Computed values

SnZnS2 [R3m, No. 160], 2D slab, 2-layer by rev-vdW-DF2 → hole mass (harmonic mean over directions) 2.087 m_e
In2Ga6P6SbAs [P1] by DFT (PBEsol) → hole mass (harmonic mean over directions) 0.131 m_e, energy of mixing from InGa3P3As and InGa3P3Sb in the P1 structure 2.651 meV/atom
GeSi3O8 [C2, No. 5] by DFT (r2SCAN) → hole mass (harmonic mean over directions) 2.404 m_e
InAl2GaAs2Sb2 [Pm] by mBJ → hole mass (harmonic mean over directions) 0.225 m_e
Sb2O2BrI [P4mm, No. 99], 2D slab, 2-layer by PBE+D3(BJ) → hole mass (harmonic mean over directions) 0.470 m_e
YSc2Al3N6 [P2/m] by mBJ → hole mass (harmonic mean over directions) 0.408 m_e
rhombohedral GeSe, 2D slab, 1L nanosheet by rev-vdW-DF2 (remark: doubtful) → hole mass (harmonic mean over directions) 0.292 m_e
InGaS2 [R3m, No. 160], 2D slab, 2-layer by rev-vdW-DF2 → hole mass (harmonic mean over directions) 3.623 m_e
MgZnSe2 [P3m1, No. 156] by DFT (PBE) → hole mass (harmonic mean over directions) 0.346 m_e
Ti2SiGeO8 [Immm] by DFT (r2SCAN) → hole mass (harmonic mean over directions) 1.681 m_e, highest zone-centre vibration of the computed cell 850.8 cm⁻¹, energy of mixing from TiGeO4 and TiSiO4 in the Cmmm structure 2.673 meV/atom
Li3N [P6/mmm] by r²SCAN+D3(BJ) → hole mass (harmonic mean over directions) 1.344 m_e
LiBiCl2Br2 [Cmmm] by PBE+D3(BJ) → hole mass (harmonic mean over directions) 0.720 m_e